Within DFT-PBEsol, the band of the skeletal bend at C bonded to Al and O (mixed with the skeletal bend at Al bonded to 9 Al and C; motion of the slab's own bonds; one mode per cell) at the reacting site after the step Mo(CO)6 → Mo(CO)5* + CO* on pristine Al(111) (1.1 nm² per periodic cell) (remark: not checked against measurements; the product may have lower forms) is found to have an I_IR per cell (E ⊥ surface) of 0.1 km/mol.